DFT results

| Crystal | Case | Functional | Remark | Result |
|---|---|---|---|---|
| wurtzite GaN with B on 8.33% of the cation sites | (0001) film at -2% biaxial strain, one quasi-random Ga44B4N48 cell, uniform polarization reversal through the layered hexagonal structure | PBEsol | not checked against measurements | switching barrier 531.5 meV per formula unit; energy of the reversed state relative to the start, with the dopants left in place -0.1 meV per formula unit |
| Pca2₁ Hf$_{0.5}$Zr$_{0.5}$O$_{2}$ with 6.25% Gd on cation sites, compensated by vacancies on 1.56% of O sites | (001) film, 0% biaxial strain, Hf$_{15}$Zr$_{15}$Gd$_{2}$O$_{63}$ SQS cell, homogeneous polarization switching via Pbcm with O crossing the cation planes | HSE06 on r²SCAN+rVV10 geometries | not checked against measurements | switching barrier 174.5 meV per formula unit |
| polar orthorhombic (Pca21) HfO$_{2}$ with Ti on 6.25% of the cation sites | film orientation (111), biaxial strain +3%, one Hf$_{30}$Ti$_{2}$O$_{64}$ SQS, switching path: uniform, polar ↔ spacer layer swap | HSE06 on r²SCAN+rVV10 geometries | not checked against measurements; may be too low, as this method's own top may lie elsewhere | switching barrier 0.1 meV per formula unit |
| Pca2_1 ZrO$_{2}$:(Al,Ga) with 3.12% Al and 3.12% Ga on the cation sublattice and 1.56% charge-compensating V_O on the O sublattice | zero external stress, single Zr$_{30}$AlGaO$_{63}$ SQS cell, lowest-lying free (unconstrained) switching path found, 32-f.u. cell | r²SCAN+rVV10 | not checked against measurements | switching barrier 24.8 meV per formula unit |
| polar orthorhombic (Pca21) HfO2 with Ba on 3.12% of the cation sites and compensating vacancies on 1.56% of the O sites | (001) film at -3% biaxial strain, one quasi-random Hf31BaO63 cell, uniform polarization reversal with oxygen crossing the cation planes, through Pbcm | r²SCAN+rVV10 | not checked against measurements | switching barrier 118.5 meV per formula unit; energy of the reversed state relative to the start, with the dopants left in place -0.1 meV per formula unit; spontaneous polarization (half the charge switched along c) 62.5 μC/cm² |
| wurtzite-type AlN with boron substituted on 25% of the cation sites | stress-free, single Al$_{36}$B$_{12}$N$_{48}$ special quasirandom structure, collective polarization reversal through the hexagonal-BN-like intermediate | PBEsol | not checked against measurements | switching barrier 287.3 meV per formula unit; energy of the reversed state relative to the start, with the dopants left in place -2.8 meV per formula unit |
| AlN (wurtzite, P6_3mc) | (0001) layer under equibiaxial strain of -3%, domain-wall-free polarity inversion through the h-BN-like layered structure | RPA@r²SCAN on r²SCAN+rVV10 geometries | not checked against measurements | switching barrier 699.9 meV per formula unit |
| polar orthorhombic (Pca21) Hf0.5Zr0.5O2 with Te on 12.5% of the cation sites | stress-free, one quasi-random Hf14Zr14Te4O64 cell, lowest unconstrained path found for polarization reversal in 32 formula units | r²SCAN+rVV10 | not checked against measurements | switching barrier 59.2 meV per formula unit |
| polar orthorhombic (Pca21) HfO2 with Zr on 75% of the cation sites, with the dopants filling adjacent cation planes in turn, normal to the polar phase's a axis | stress-free, Zr24Hf8O64 cell, uniform polarization reversal through the tetragonal structure | LDA | not checked against measurements | switching barrier 47.2 meV per formula unit; energy of the reversed state relative to the start, with the dopants left in place 0.1 meV per formula unit; spontaneous polarization (half the charge switched along c) 56.6 μC/cm² |
| polar orthorhombic (Pca21) ZrO$_{2}$ with Ge on 6.25% of the cation sites | (001)-oriented film at -3% biaxial strain, single Zr$_{30}$Ge$_{2}$O$_{64}$ special quasirandom structure, lowest unconstrained polarization-switching path found for 32 formula units | HSE06 on r²SCAN+rVV10 geometries | not checked against measurements; the path passes a structure below both polar states | switching barrier 5.0 meV per formula unit |
| polar orthorhombic (Pca21) ZrO2 with Gd on 6.25% of the cation sites and compensating vacancies on 1.56% of the O sites | (001) film at 0% biaxial strain, one quasi-random Zr30Gd2O63 cell, uniform polarization reversal with the polar and spacer layers swapping roles | HSE06 on r²SCAN+rVV10 geometries | not checked against measurements | switching barrier 22.5 meV per formula unit |
| Pca2₁ HfO$_{2}$ with 3.12% Sr on cation sites, compensated by vacancies on 1.56% of O sites | film orientation (001), biaxial strain -1%, one Hf$_{31}$SrO$_{63}$ SQS, switching path: uniform, polar ↔ spacer layer swap | r²SCAN+rVV10 | not checked against measurements | switching barrier 85.0 meV per formula unit; energy of the reversed state relative to the start, with the dopants left in place 25.7 meV per formula unit; spontaneous polarization (half the charge switched along c) 52.8 μC/cm² |
| Pca2₁ HfO$_{2}$ with 6.25% Mn on cation sites, compensated by vacancies on 3.12% of O sites | zero stress, single Hf$_{30}$Mn$_{2}$O$_{62}$ SQS, homogeneous polarization switching via Pbcm, O ions crossing the cation planes | LDA | not checked against measurements | switching barrier 147.5 meV per formula unit; energy of the reversed state relative to the start, with the dopants left in place 0.1 meV per formula unit; spontaneous polarization (half the charge switched along c) 64.9 μC/cm² |
| Pca2₁ ZrO$_{2}$ with 3.12% Zn on cation sites, compensated by vacancies on 1.56% of O sites | 0 GPa, one Zr$_{31}$ZnO$_{63}$ quasirandom supercell, spatially uniform +P to −P switching, tetragonal pathway | r²SCAN+rVV10 | not checked against measurements | switching barrier 29.0 meV per formula unit; energy of the reversed state relative to the start, with the dopants left in place 7.9 meV per formula unit; spontaneous polarization (half the charge switched along c) 49.0 μC/cm² |
| wurtzite GaN co-doped with Mg (16.7% of cation sites) and Si (16.7% of cation sites) | zero external stress, single Ga$_{32}$Mg$_{8}$Si$_{8}$N$_{48}$ SQS cell, lowest-lying free (unconstrained) switching path found, 48-f.u. cell | LDA | not checked against measurements | switching barrier 104.7 meV per formula unit |
| ZrO$_{2}$:(Ta,N) in the polar Pca2₁ phase, 3.12% cation-site Ta and 1.56% anion-site N | zero external stress, single Zr$_{31}$TaO$_{63}$N SQS cell, lowest-lying free (unconstrained) switching path found, 32-f.u. cell | PBEsol | not checked against measurements; its saddle is one of uniform reversal | switching barrier 40.6 meV per formula unit |
| HfO$_{2}$ (polar orthorhombic, No. 29) doped with Gd and Nb on 12.5% and 12.5% of the cation sites respectively | 0 GPa, one Hf$_{24}$Gd$_{4}$Nb$_{4}$O$_{64}$ quasirandom supercell, spatially uniform +P to −P switching, tetragonal pathway | HSE06 on r²SCAN+rVV10 geometries | not checked against measurements | switching barrier 36.6 meV per formula unit |
| ZrO$_{2}$ with niobium on 12.5% of its cation sites and charge-compensating vacancies on 3.12% of its cation sites, in the polar orthorhombic Pca2_1 phase | stress-free cell, one SQS of composition Zr$_{27}$Nb$_{4}$O$_{64}$, uniform +P to -P reversal, polar ↔ spacer layers | PBEsol | not checked against measurements | switching barrier 43.5 meV per formula unit; energy of the reversed state relative to the start, with the dopants left in place 9.5 meV per formula unit; spontaneous polarization (half the charge switched along c) 56.9 μC/cm² |
| hexagonal wurtzite ZnO with 4.17% oxygen deficiency in the form of uncompensated vacancies | homogeneous ferroelectric switching via the layered hexagonal (h-BN-like) state, Zn$_{48}$O$_{46}$ supercell, zero external stress | HSE06 on r²SCAN+rVV10 geometries | not checked against measurements | switching barrier 137.9 meV per formula unit |
| ZrO$_{2}$ (polar orthorhombic, No. 29) doped with Sc and Ta on 6.25% and 6.25% of the cation sites respectively | zero external stress, single Zr$_{28}$Sc$_{2}$Ta$_{2}$O$_{64}$ SQS cell, lowest-lying free (unconstrained) switching path found, 32-f.u. cell | r²SCAN | not checked against measurements | switching barrier 40.0 meV per formula unit |
| wurtzite Ga0.75Sc0.25N with In on 16.7% of the cation sites | stress-free, one quasi-random Ga28Sc12In8N48 cell, lowest unconstrained path found for polarization reversal in 48 formula units | HSE06 on r²SCAN+rVV10 geometries | not checked against measurements | switching barrier 84.7 meV per formula unit |
| HfO$_{2}$:(Y,F) in the polar Pca2₁ phase, 6.25% cation-site Y and 3.12% anion-site F | 0 GPa, one Hf$_{30}$Y$_{2}$O$_{62}$F$_{2}$ quasirandom supercell, spatially uniform +P to −P switching, tetragonal pathway | HSE06 on r²SCAN+rVV10 geometries | not checked against measurements; the tetragonal structure is distorted | switching barrier 74.9 meV per formula unit |
| ferroelectric orthorhombic (Pca2_1) Hf$_{0.75}$Zr$_{0.25}$O$_{2}$ with 3.12% uncompensated oxygen vacancies (per O site) | zero stress, single Hf$_{24}$Zr$_{8}$O$_{62}$ SQS, homogeneous polarization switching via Pbcm, O ions crossing the cation planes | LDA | not checked against measurements | switching barrier 129.8 meV per formula unit; energy of the reversed state relative to the start, with the dopants left in place 1.3 meV per formula unit; spontaneous polarization (half the charge switched along c) 65.5 μC/cm² |
| Pca2₁ Hf$_{0.5}$Zr$_{0.5}$O$_{2}$ with 12.5% Sc on cation sites, compensated by vacancies on 3.12% of O sites | 0 GPa, one Hf$_{14}$Zr$_{14}$Sc$_{4}$O$_{62}$ quasirandom supercell, spatially uniform +P to −P switching, tetragonal pathway | r²SCAN+rVV10 | not checked against measurements | switching barrier 24.7 meV per formula unit; energy of the reversed state relative to the start, with the dopants left in place 7.3 meV per formula unit; spontaneous polarization (half the charge switched along c) 41.7 μC/cm² |
| Pca2₁ Hf$_{0.5}$Zr$_{0.5}$O$_{2}$ with 6.25% Sc on cation sites, compensated by vacancies on 1.56% of O sites | (111) thin film, in-plane biaxial strain -2%, one Hf$_{15}$Zr$_{15}$Sc$_{2}$O$_{63}$ quasirandom supercell, homogeneous ferroelectric switching with the path passing through the tetragonal polymorph | r²SCAN+rVV10 | not checked against measurements | switching barrier 37.0 meV per formula unit; energy of the reversed state relative to the start, with the dopants left in place 4.3 meV per formula unit; spontaneous polarization (half the charge switched along c) 53.4 μC/cm²; spontaneous polarization (normal to the film) 31.8 μC/cm² |
| polar orthorhombic (Pca21) Hf0.5Zr0.5O2 with Ti on 6.25% of the cation sites | (001) film at -2% biaxial strain, one quasi-random Hf15Zr15Ti2O64 cell, lowest unconstrained path found for polarization reversal in 32 formula units | PBEsol | not checked against measurements; the path passes a structure below both polar states | switching barrier 27.4 meV per formula unit |
| polar orthorhombic (Pca21) HfO2 with Sc on 6.25% of the cation sites and Ta on 6.25% of the cation sites | stress-free, one quasi-random Hf28Sc2Ta2O64 cell, uniform polarization reversal with oxygen crossing the cation planes, through Pbcm | PBEsol | not checked against measurements | switching barrier 162.5 meV per formula unit; energy of the reversed state relative to the start, with the dopants left in place 0.6 meV per formula unit; spontaneous polarization (half the charge switched along c) 67.9 μC/cm² |
| polar orthorhombic (Pca21) ZrO2 with Y on 6.25% of the cation sites and compensating vacancies on 1.56% of the O sites | (111) film at -2% biaxial strain, one quasi-random Zr30Y2O63 cell, uniform polarization reversal through the tetragonal structure | r²SCAN+rVV10 | not checked against measurements | switching barrier 27.9 meV per formula unit; energy of the reversed state relative to the start, with the dopants left in place 15.8 meV per formula unit; spontaneous polarization (half the charge switched along c) 50.4 μC/cm²; spontaneous polarization (normal to the film) 30.0 μC/cm² |
| wurtzite Al0.75Sc0.25N with La on 8.33% of the cation sites | (0001) film at -2% biaxial strain, one quasi-random Al32Sc12La4N48 cell, lowest unconstrained path found for polarization reversal in 48 formula units | r²SCAN | not checked against measurements | switching barrier 59.8 meV per formula unit |
| Pca2₁ ZrO$_{2}$ with 3.12% Sr on cation sites, compensated by vacancies on 1.56% of O sites | (111) film, +3% biaxial strain, Zr$_{31}$SrO$_{63}$ SQS cell, homogeneous polarization switching via Pbcm with O crossing the cation planes | LDA | not checked against measurements | switching barrier 153.1 meV per formula unit; energy of the reversed state relative to the start, with the dopants left in place -2.7 meV per formula unit; spontaneous polarization (half the charge switched along c) 79.8 μC/cm² |
| polar orthorhombic (Pca21) ZrO$_{2}$ with Ti on 6.25% of the cation sites | (001) film, -3% biaxial strain, Zr$_{30}$Ti$_{2}$O$_{64}$ SQS cell, homogeneous polarization switching via Pbcm with O crossing the cation planes | LDA | not checked against measurements | switching barrier 81.9 meV per formula unit; energy of the reversed state relative to the start, with the dopants left in place 0.2 meV per formula unit; spontaneous polarization (half the charge switched along c) 64.8 μC/cm² |
| wurtzite GaN co-doped with Ca (25% of cation sites) and Si (25% of cation sites) | stress-free, single Ga$_{24}$Ca$_{12}$Si$_{12}$N$_{48}$ special quasirandom structure, collective polarization reversal through the hexagonal-BN-like intermediate | r²SCAN+rVV10 | not checked against measurements | switching barrier 360.1 meV per formula unit; energy of the reversed state relative to the start, with the dopants left in place 4.6 meV per formula unit; spontaneous polarization (half the charge switched along c) 121.0 μC/cm² |